Calculated properties

the loss of one H atom from adsorbed CH3OH to the Ir(111) surface, leaving CH3O* and H*, at a chlorine precoverage of 7.8 atoms per nm² (1.03 nm² cell) was studied in RPBE//rev-vdW-DF2 (remark: not checked against measurements; the layer rearranges into a higher form than its reference, and a lower one may exist; the search may have missed a lower arrangement of the layer), where its reaction energy E_rxn, non-interacting separate adsorbates equals 1.09 eV.

Within optB88-vdW//rev-vdW-DF2, PH2* → PH* + H* on Al/Cu-terminated θ-CuAl2(101) (remark: not checked against measurements) is found to have a reaction energy E_rxn, non-interacting separate adsorbates of -0.19 eV.

Within r2SCAN+rVV10//rev-vdW-DF2, HCOOH* dissociating to CHOH* + O* on Ru(0001) at 3.1 Me-amd/nm² (1.59 nm² cell, Me-amd: N,N'-dimethylacetamidinate) (remark: not checked against measurements; an adsorbed state may be short-lived) is found to have a reaction energy E_rxn, non-interacting separate adsorbates of -0.87 eV.

Within optB88-vdW//rev-vdW-DF2, cyclo[C(CH3)(O)CHCHCHCH]* + O* → cyclo[C(CH3)(O)CHCCHCH]* + OH* on Rh(100) (remark: not checked against measurements) is found to have a reaction energy E_rxn, non-interacting separate adsorbates of 0.48 eV.

Within rev-vdW-DF2, the surface reaction PF(ads) → F(ads) + P(ads) on Co/Si-terminated CoSi2(110) (remark: not checked against measurements) is found to have a reaction energy E_rxn, non-interacting separate adsorbates of -1.24 eV.

Within RPBE//rev-vdW-DF2, surface decomposition of CHCHN* to C2H2* + N* on the Al termination of NiAl(100) (remark: not checked against measurements) is found to have a reaction energy E_rxn, non-interacting separate adsorbates of -0.13 eV.